Computed values

Formula; Symmetry; Case; Theory; Remark; Result
Zr-Ti-Mo-Pd compound ZrTiMoPd; F-43m; (110) surface plane, 9.1 Å film; DFT (PBEsol); -; workfunction 4.38 eV
Ag2HgSiSeTe3(010); Cm; 4.4 Å film; HSE06 hybrid DFT; -; specific surface energy 0.22 J m-2
Mn-Rh-Ni-Ga compound MnRhNiGa; F-43m; (110) surface plane, 4.2 Å film; r2SCAN meta-GGA; -; "DOS near EF (about ±0.2 eV) 0.511 states/eV per atom; spin polarization P close to the Fermi level -12.55 %; maximum atom-resolved spin moment 4.163 Bohr magnetons"
Cr; Im-3m; (311) surface, 5.5 Å film; DFT (PBEsol); -; DOS near EF (about ±0.2 eV) 1.056 states/eV per atom
Mg2CuTeO6; P1; neutral Mg vacancy (6-fold site), 30-atom cell, from the pure elements; DFT (PBEsol); doubtful; ΔEf 7.53 eV
TiAuZn2; F-43m; (110) surface, 8.8 Å film; DFT (PBEsol); -; workfunction 4.62 eV
niobium cobalt germanide (NbCoGe); Pnma; (010) surface plane, 3.7 Å film; DFT (PBEsol); -; theoretical electronic band gap 0.00 eV
Ga2Al3N4P; R3m; -; mBEEF; -; DOS near EF (about ±0.4 eV) 0.051 states/eV per atom
weissbergite (TlSbS2); P-1; Te substituting for S (site 4 of 4), 1 in 16; HSE06 hybrid DFT; doubtful: it includes the strain energy of another functional's geometry; ΔE_sub 0.45 eV
Hf-Mo-Ru compound Hf5MoRu4; P4/mmm; (110) surface plane, 9.1 Å film; DFT (PBEsol); -; DOS near EF (about ±0.2 eV) 0.941 states/eV per atom
Mg-Ru-Ga compound MgRuGa2; P21/c; -; BEEF-vdW; -; theoretical electronic band gap 0.00 eV
ordered AgTe0.5S1.5; Cc; -; DFT (PBEsol); -; formation energy from the elements -0.04 eV/atom